Calculated properties

Within DFT-LDA, the (11-20) surface of Ni2CuAl4 (space group R-3m) (10.1 Å film) (remark: doubtful: it includes the strain energy of another functional's geometry) is found to have an E_surf of 1.74 J m-2.

Within GGA-PBEsol, the (10-10) surface of Ti3Mo3Al2 (space group R32) (8.1 Å film) is found to have an E_surf of 2.39 J m-2.

a MgPdGa(010) slab (space group Pnma) (slab thickness = 8.3 Å) was studied in r2SCAN+SOC (remark: doubtful: it includes the strain energy of another functional's geometry), where its E_surf equals 1.20 J m-2.

Within HSE, a Pd6Zn2B(111) slab (space group Fm-3m) (slab thickness = 18.3 Å) (remark: doubtful: it includes the strain energy of another functional's geometry) is found to have an E_surf of 1.23 J m-2.

a HfTa2Ge2(101) slab (space group P4/mbm) (slab thickness = 12.5 Å) was studied in optB88-vdW (remark: doubtful: it includes the strain energy of another functional's geometry), where its E_surf equals 2.24 J m-2.

Within TM, a Zr2Sb(100) slab (space group I4/mmm) (slab thickness = 10.2 Å) (remark: doubtful: it includes the strain energy of another functional's geometry) is found to have an E_surf of 1.80 J m-2.

Within GGA-PBEsol, a Pd3Te2(0001) slab (space group R32) (slab thickness = 5.3 Å) is found to have an E_surf of 1.06 J m-2.

The (100) surface of LaCoIrGe2 (space group I-4m2) (8.2 Å film) was studied in GGA-PBEsol, where its E_surf equals 1.56 J m-2.

an InSn(110) slab (space group I4_1/amd) (slab thickness = 8.6 Å) was studied in r²SCAN, where its E_surf equals 0.38 J m-2.

an ordered Ga2Se1.5Te1.5(010) slab (space group Cm) (slab thickness = 8.1 Å) was studied in HSE, where its E_surf equals 0.27 J m-2.

Within HSE, a Sr2Au2Al(100) slab (space group Fdd2) (slab thickness = 8.1 Å) (remark: doubtful: it includes the strain energy of another functional's geometry) is found to have an E_surf of 0.67 J m-2.

Within r²SCAN, a LaCuZnGa2(100) slab (space group I-4m2) (slab thickness = 6.4 Å) is found to have an E_surf of 1.34 J m-2.

a rubidium hydrosulfide(100) slab (space group Cmcm) (slab thickness = 4.9 Å) was studied in HSE, where its E_surf equals 0.13 J m-2.

Within MACE-MPA-0 (machine-learned potential), a Ti2Nb2CN3(110) slab (space group P4/mmm) (slab thickness = 6.5 Å) is found to have an E_surf of 1.31 J m-2.

a CaScSb(001) slab (space group I4/mmm) (slab thickness = 16.0 Å) was studied in mBEEF (remark: doubtful: it includes the strain energy of another functional's geometry), where its E_surf equals 0.44 J m-2.

Within GGA-PBEsol, an α-yttrium fluorosulfide(100) slab (slab thickness = 20.5 Å) is found to have an E_surf of 0.86 J m-2.